Calculated properties

| crystal | system | theory | remark | binding energy relative to the free atom (positive = bound) [eV] |
|---|---|---|---|---|
| isolated Sn adatom on NH-terminated TiN(111) (1 ML NH on the sites of the next N layer) | without surface reaction | RPBE | the same calculation in r2SCAN+rVV10 missed its lab check; an idealized termination | 1.71 |
| a single Mo adatom on bare β-Si3N4(0001) | unreacted with the surface | HSE06+D3(BJ)//r2SCAN+rVV10 | the same calculation in r2SCAN+rVV10 missed its lab check; the surface is metastable, as it has a lower form | 5.25 |
| single Ag adatom on Si(111), with one CH3 on each top Si atom | without surface reaction | r2SCAN+rVV10 | this method missed its lab check | 0.25 |
| isolated Au adatom on Ru(0001) | without surface reaction | RPBE | the same calculation in r2SCAN+rVV10 missed its lab check | 2.75 |